1. Zn4S3Te [R3m], (11-20) slab, film 3.9 angstroms in thickness: HSE12s+SOC E_vac − E_CBM 2.82 eV
2. BiHf2Sb5 [Cm]: DFT (PBEsol) electronic DOS in a window of about ±0.4 eV centered on the Fermi energy 0.429 states/eV per atom, GH 45.20 GPa, Hill Young's modulus EH 114.2 GPa, highest Γ-point phonon frequency of the simulation cell 184.9 1/cm, HfBi3–HfSb3 mixing energy (Cmcm endmembers as reference) 8.160 meV/atom, Poisson's ratio (Voigt–Reuss–Hill average) 0.263
3. PbLi2Rb2O4 [C2/m]: MACE-MPA-0 (machine-learned potential) mean atomic volume 15.2 Å^3/atom
4. Sr2TeBr2 [R-3m], neutral antisite Te on the Br sublattice, 35-atom host supercell: r²SCAN+D3(BJ) total spin moment ms of the cell 1 Bohr magnetons, largest atomic spin magnetic moment 0.624 Bohr magnetons
5. SrTeO4 [P2/c], (001) surface, 10.6 Å film: hybrid DFT (HSE06) mean nearest-neighbor separation 1.954 Å, vertical distance between the film's topmost and bottommost nuclei 9.969 Å, min. internuclear distance 1.818 Å
6. SnZn8Cu4 [C2/m], neutral antisite Sn on the Cu sublattice, 26-atom host supercell: BEEF-vdW electronic DOS in a window of about ±0.4 eV centered on the Fermi energy 0.307 states/eV per atom
7. RhB [P63/mmc], neutral Rh vacancy, 32-atom cell, B-rich: LAK (remark: doubtful: it includes the strain energy of another functional's geometry) defect formation energy 2.07 eV
8. PdPt2Si4 [R-3m], neutral N in an interstitial position, 28-site supercell, all Δμ = 0 relative to the elemental phases: MACE-MPA-0 (machine-learned potential) (remark: doubtful) defect formation energy -0.08 eV
9. PdTiGe [P31m], substitutional Nb impurity at the Pd site, site fraction 1/9: PET-OMat-S (machine-learned potential) ΔE_sub 0.22 eV
10. Y2TeS [R3m], (11-20) slab, film 9.9 angstroms in thickness: hybrid DFT (HSE06) (remark: doubtful: it includes the strain energy of another functional's geometry) specific surface energy 1.01 J/m2
11. Zr2CS MAX phase [P63/mmc], (11-20) surface, 8.5 Å film: DFT (PBEsol) work function φ 3.24 eV
12. PtZnCaGe2 [I-4m2], substitutional Sc impurity at the Ca site, site fraction 1/5: hybrid DFT (HSE06) electronic DOS in a window of about ±0.4 eV centered on the Fermi energy 0.228 states/eV per atom
13. Ag3Pt [R-3m], (11-20) slab, film 5.6 angstroms in thickness: hybrid DFT (HSE06) electronic DOS in a window of about ±0.2 eV centered on the Fermi energy 0.289 states/eV per atom
14. Ag2SrTe2 [P-3m1], (11-20) slab, film 11.6 angstroms in thickness: vdW-DF-C09 E_vac − E_CBM 3.09 eV
15. Cd3Hg2ZnS6 [P3m1]: MS0 computed maximum gap around the Fermi energy 0.640 eV, computed electronic gap between occupied and empty levels 0.640 eV
16. HfNi5RuZn [Amm2]: MACE-MPA-0 (machine-learned potential) GH 56.06 GPa, Hill Young's modulus EH 151.3 GPa, highest Γ-point phonon frequency of the simulation cell 226.7 1/cm, HfNi6Zn–HfRu6Zn mixing energy (P-6m2 endmembers as reference) 28.68 meV/atom, Poisson's ratio (Voigt–Reuss–Hill average) 0.349, polycrystalline longitudinal sound velocity 4.830 km s⁻¹